Formula; Symmetry; Case; Theory; Remark; Result; observed
Ga₃P₂As (112̄0) surface; P3m1, no. 156; 7.7 Å film; LDA; -; "mean nearest-neighbor separation 2.328 Å; separation of the film's two opposite outermost atomic planes 6.497 Å; minimum interatomic distance 2.300 Å"; -
W₃MoSTe₇; Pm, no. 6; -; PBE+D3(BJ); -; density of states within about 0.4 eV of the Fermi energy 0.316 states/eV per atom; -
HfRe₂S₃Se₃; -; 2D sheet; GGA-PBEsol; -; computed electronic band gap 0.57 eV; -
Ag₁₂Sn₃Sb; Pmm2, no. 25; -; SevenNet-l3i5 (machine-learned potential); -; bulk modulus 78 GPa; -
Ta₂O₅; Pbam, no. 55; -; GGA-PBEsol; -; formation energy from the elements -2.81 eV/atom; Ta2O5 (phase not stated): formation enthalpy -2050 kJ/mol (298 K)
CaHfO₂F₂; R3m, no. 160; neutral V_{Ca} defect, 24-atom cell; LDA; doubtful; "total spin moment ms of the cell 2 μ_B; highest spin moment of any atom 0.423 μ_B"; -
GaB₆As; C2, no. 5; neutral V_{B} defect (site 11 of 12), 32-atom cell; r²SCAN; -; "average outward movement of the atoms coordinating the defect site -0.184 Å; max. displacement of host atoms 1.099 Å"; -
WZ AlAs (112̄0) surface; -; 12.0 Å film; GGA-PBE; doubtful: it includes the strain energy of another functional's geometry; surface energy per unit area 0.68 J/m²; -
Li2VAlO4; -; (100) film, about 10 Å thick (on the ordered crystal's own axes); HSE03; -; highest spin moment of any atom 1.471 μ_B; -
NiCuAl₃ (112̄0) surface; P3̄m1, no. 164; 8.1 Å film; GGA-PBEsol; -; work function 4.76 eV; -
Au3Cu; Pm-3m; (111) surface, 9.2 Å film; GGA-PBEsol; -; work function 5.13 eV; -
ThAu; Cmcm, no. 63; neutral V_{Th} defect, under +1.5% of biaxial strain in the (001) plane, 24-atom cell, Au-rich; PET-MAD-S 1.6 (machine-learned potential); -; defect formation energy 1.14 eV; -
anatase IrO₂ (110) surface; -; 6.8 Å film; r²SCAN; -; surface energy per unit area 1.82 J/m²; -
Zr₂SiGeO₈; I4̄, no. 82; -; LDA; doubtful: it includes the strain energy of another functional's geometry; excess enthalpy over a mechanical mixture of I41/a ZrGeO₄ and I41/a ZrSiO₄ 5.154 meV atom⁻¹; -
Li₄BaN₂ (110) surface; I4₁/amd, no. 141; 6.8 Å film; GGA-PBEsol; -; conduction band minimum below the vacuum level 1.86 eV; -
HfSTe; P3m1; sheet, 4 layers; GGA-PBE; -; density of states within about 0.2 eV of the Fermi energy 0.213 states/eV per atom; -
rock salt TiN (001) surface; Fm3̄m, no. 225; 10.6 Å film; WC; -; density of states within about 0.2 eV of the Fermi energy 0.434 states/eV per atom; -
CdZn₂O₃; P3m1, no. 156; neutral V_{Cd} defect, 24-atom cell; GGA-PBE; -; "average outward movement of the atoms coordinating the defect site 0.081 Å; max. displacement of host atoms 0.176 Å"; -
Nb₂C (101̄0) surface; P3̄m1, no. 164; 21.7 Å film; GGA-PBE; -; work function 3.26 eV; -
ordered Mo₀.₅W₀.₅Se₂; P3̄m1, no. 164; -; PBE+D3(BJ); -; "lattice parameter a 3.277 Å; length of lattice vector c 25.50 Å"; -
NbWSe2Te2; P-6m2; Ta substituting for W, 1 in 4; rev-vdW-DF2; -; "lattice parameter a 3.503 Å; length of lattice vector c 13.40 Å; mean dopant-site bond length (CN = 6) 2.793 Å; volumetric strain based on volume per atom 1.078 %"; -
Hf₂Ti₃MoN₆; Cm, no. 8; -; GGA-PBEsol; -; Hf–neighbour distance averaged over the 6 closest atoms 2.188 Å; -
TiAg (100) surface; P4/nmm, no. 129; 8.5 Å film; LDA; -; surface energy per unit area 1.99 J/m²; -
BaZrAg₂Sb₄; P4mm, no. 99; W_{Zr} defect, 1 in 4; GGA-PBEsol; -; density of states within about 0.4 eV of the Fermi energy 0.415 states/eV per atom; -
chalcopyrite CuInS2; I-42d; (110) surface, 9.9 Å film; GGA-PBEsol; -; conduction band minimum below the vacuum level 4.42 eV; CuInS2 (chalcopyrite, I-42d): electron affinity 4.04 eV
PbSnTe₂; P1̄, no. 2; neutral V_{Pb} defect, 32-atom cell; GGA-PBE; -; "average outward movement of the atoms coordinating the defect site -0.002 Å; max. displacement of host atoms 0.198 Å"; -
RhCo (112̄0) surface; R3̄m, no. 166; 3.9 Å film; GGA-PBEsol; -; work function 4.41 eV; -
TiMoAl₆ (010) surface; C2/m, no. 12; 3.8 Å film; PET-OMAD-S (machine-learned potential); -; surface energy per unit area 1.92 J/m²; -
Si₂GeC; I2₁2₁2₁, no. 24; -; HSE06@PBE; -; computed electronic band gap 1.32 eV; -
cubic PdSe₂ (001) surface; -; 9.4 Å film; PET-OMat-S (machine-learned potential); -; surface energy per unit area 0.20 J/m²; -
TaSnS₄; P2/m, no. 10; -; LDA; -; density of states within about 0.2 eV of the Fermi energy 0.408 states/eV per atom; -
CSi₃ (112̄0) surface; P3m1, no. 156; 8.5 Å film; MEAM (force field); -; surface energy per unit area 1.82 J/m²; -